Calculated properties

At the evGW0@r²SCAN level, trigonal Bi2 Ge1 N2 O2 [P-3m1] shows an onset of strong absorption (10 per μm) of 2.867 eV, a reflectance at 589 nm of 25.30 %, a refractive index at 589 nm of 3.021, an extinction coefficient at 589 nm of 0.093, a refractive index at 193 nm of 1.963 and an extinction coefficient at 193 nm of 1.852.

At the r²SCAN level, orthorhombic Al1 Cu2 In1 Se4 [Fmm2] shows an onset of strong absorption (10 per μm) of 1.841 eV, a reflectance at 589 nm of 25.68 %, a refractive index at 589 nm of 2.925, an extinction coefficient at 589 nm of 0.581, a refractive index at 193 nm of 2.405 and an extinction coefficient at 193 nm of 1.863.

At the HSE06 level, double perovskite Ba2MgWO6 [Fm-3m] shows an onset of strong absorption (10 per μm) of 4.874 eV, a reflectance at 589 nm of 13.12 %, a refractive index at 589 nm of 2.136, an extinction coefficient at 589 nm of 0.000, a refractive index at 193 nm of 1.762 and an extinction coefficient at 193 nm of 1.376.

At the N12-SX level, tetragonal Mg1 S2 Sn1 [P4/nmm] (remark: doubtful) shows an onset of strong absorption (10 per μm) of 2.171 eV and an extinction coefficient at 589 nm of 0.284.

According to r²SCAN, cubic perovskite BaTiO3 has an onset of strong absorption (10 per μm) of 2.881 eV, a reflectance at 589 nm of 21.15 %, a refractive index at 589 nm of 2.703, an extinction coefficient at 589 nm of 0.002, a refractive index at 193 nm of 1.913 and an extinction coefficient at 193 nm of 0.661. Experiment gives it a refractive index of 2.4 (cubic perovskite, single crystal).

According to HSE06, orthorhombic Ba3 O4 Pb1 [Amm2] has an onset of strong absorption (10 per μm) of 3.723 eV, a reflectance at 589 nm of 13.34 %, a refractive index at 589 nm of 2.151, an extinction coefficient at 589 nm of 0.000, a refractive index at 193 nm of 2.012 and an extinction coefficient at 193 nm of 0.756.

According to HSE06, tetragonal As1 Bi1 O4 [I41/amd] has an onset of strong absorption (10 per μm) of 4.979 eV, a reflectance at 589 nm of 11.29 %, a refractive index at 589 nm of 2.012, an extinction coefficient at 589 nm of 0.000, a refractive index at 193 nm of 2.488 and an extinction coefficient at 193 nm of 0.827. As measured, As1 Bi1 O4 (β, I41/a) has a refractive index of 2.2 (at 589 nm, only one index listed).

According to DD-r²SCANH, orthorhombic Ca3 O4 Zn1 [Amm2] has an onset of strong absorption (10 per μm) of 5.850 eV, a reflectance at 589 nm of 6.691 %, a refractive index at 589 nm of 1.698, an extinction coefficient at 589 nm of 0.000, a refractive index at 193 nm of 2.003 and an extinction coefficient at 193 nm of 0.297.

According to HSE06, HgZn5S5Se [P3m1] (-2.4% uniaxial strain along [0001], other dimensions held) has an onset of strong absorption (10 per μm) of 4.169 eV, a reflectance at 589 nm of 17.58 %, a refractive index at 589 nm of 2.444, an extinction coefficient at 589 nm of 0.003, a refractive index at 193 nm of 2.844 and an extinction coefficient at 193 nm of 1.276.

At the GW (G0W0 from HSE06) level, tetragonal O6 Sn1 Sr2 Zr1 [P4/mmm] shows an onset of strong absorption (10 per μm) of 6.651 eV, a reflectance at 589 nm of 9.428 %, a refractive index at 589 nm of 1.886, an extinction coefficient at 589 nm of 0.000, a refractive index at 193 nm of 2.339 and an extinction coefficient at 193 nm of 0.127.

At the B3PW91 level, monoclinic As1 Ba2 O6 Sb1 [Cm] shows an onset of strong absorption (10 per μm) of 2.378 eV, a reflectance at 589 nm of 18.99 %, a refractive index at 589 nm of 2.542, an extinction coefficient at 589 nm of 0.072, a refractive index at 193 nm of 2.020 and an extinction coefficient at 193 nm of 0.562.

According to HSEsol, B20 FeSi has an onset of strong absorption (10 per μm) of 1.473 eV, a reflectance at 589 nm of 46.30 %, a refractive index at 589 nm of 4.876, an extinction coefficient at 589 nm of 1.341, a refractive index at 193 nm of 3.132 and an extinction coefficient at 193 nm of 1.991.

According to TASK, tetragonal Al1 Rb1 S2 [P42/m] has an onset of strong absorption (10 per μm) of 6.687 eV, a reflectance at 589 nm of 5.390 %, a refractive index at 589 nm of 1.605, an extinction coefficient at 589 nm of 0.000, a refractive index at 193 nm of 2.046 and an extinction coefficient at 193 nm of 0.070.

At the r²SCAN+rVV10 level, monoclinic O3 Pd1 Te1 [P21/m] (+2% biaxial strain in the (001) plane) shows an onset of strong absorption (10 per μm) of 2.164 eV, a reflectance at 589 nm of 24.51 %, a refractive index at 589 nm of 2.895, an extinction coefficient at 589 nm of 0.410, a refractive index at 193 nm of 1.865 and an extinction coefficient at 193 nm of 1.329.

At the Hartree-Fock level, orthorhombic Cu1 Ga1 Se4 Zn2 [Fmm2] shows an onset of strong absorption (10 per μm) of 9.012 eV, a reflectance at 589 nm of 10.19 %, a refractive index at 589 nm of 1.938, an extinction coefficient at 589 nm of 0.000, a refractive index at 193 nm of 2.131 and an extinction coefficient at 193 nm of 0.000.

According to HSE06, tetragonal Ca2 Ge1 O6 Ti1 [I4/m] has an onset of strong absorption (10 per μm) of 5.236 eV, a reflectance at 589 nm of 11.81 %, a refractive index at 589 nm of 2.047, an extinction coefficient at 589 nm of 0.000, a refractive index at 193 nm of 1.851 and an extinction coefficient at 193 nm of 0.875.

According to PBEsol, antiperovskite Sr3GeO [Pnma] (remark: doubtful) has an onset of strong absorption (10 per μm) of 0.693 eV.

At the HLE16 level, monoclinic Al2 As3 In1 [Cm] (Cm order) shows an onset of strong absorption (10 per μm) of 2.581 eV, a reflectance at 589 nm of 29.33 %, a refractive index at 589 nm of 3.347, an extinction coefficient at 589 nm of 0.218, a refractive index at 193 nm of 1.416 and an extinction coefficient at 193 nm of 2.593.

At the r²SCAN level, rhombohedral In1 Mg2 O6 Sb1 [R3] (+2% uniaxial strain along [0001]) shows an onset of strong absorption (10 per μm) of 4.077 eV, a reflectance at 589 nm of 10.43 %, a refractive index at 589 nm of 1.954, an extinction coefficient at 589 nm of 0.000, a refractive index at 193 nm of 2.024 and an extinction coefficient at 193 nm of 0.564.

At the TASK level, tetragonal B1 Mg3 N3 [P4/mmm] (+1% biaxial strain in the (001) plane) shows an onset of strong absorption (10 per μm) of 4.498 eV, a reflectance at 589 nm of 12.06 %, a refractive index at 589 nm of 2.062, an extinction coefficient at 589 nm of 0.057, a refractive index at 193 nm of 2.224 and an extinction coefficient at 193 nm of 0.415.

At the rev-vdW-DF2 level, ε-MoO3 (+1.5% shear strain between [100] and [010]) shows an onset of strong absorption (10 per μm) of 2.915 eV, a reflectance at 589 nm of 23.39 %, a refractive index at 589 nm of 2.873, an extinction coefficient at 589 nm of 0.000, a refractive index at 193 nm of 1.832 and an extinction coefficient at 193 nm of 0.952. In the lab, unstrained MoO3 (Pnma) shows a refractive index of 2.3.

According to HSE06, delafossite AgAlO2 [R-3m] (+0.75% uniaxial strain along [11-20]) has an onset of strong absorption (10 per μm) of 4.224 eV, a reflectance at 589 nm of 13.27 %, a refractive index at 589 nm of 2.146, an extinction coefficient at 589 nm of 0.000, a refractive index at 193 nm of 1.836 and an extinction coefficient at 193 nm of 1.278.

At the LAK level, tetragonal Cd1 Ge1 Rb2 Se4 [I-4] shows an onset of strong absorption (10 per μm) of 2.957 eV, a reflectance at 589 nm of 17.71 %, a refractive index at 589 nm of 2.454, an extinction coefficient at 589 nm of 0.001, a refractive index at 193 nm of 1.871 and an extinction coefficient at 193 nm of 1.380.

At the OFR2 level, trigonal Al1 Ge1 P1 [P3m1] shows an onset of strong absorption (10 per μm) of 2.328 eV, a reflectance at 589 nm of 35.99 %, a refractive index at 589 nm of 3.990, an extinction coefficient at 589 nm of 0.184, a refractive index at 193 nm of 1.151 and an extinction coefficient at 193 nm of 2.656.